Calculated properties

We ran WC on SrCa2AsBr3 (space group P4/mmm) (remark: doubtful: it includes the strain energy of another functional's geometry) and found that its mixing energy relative to Ca3AsBr3 and Sr3AsBr3 in the Pm-3m structure is 17.03 meV atom⁻¹.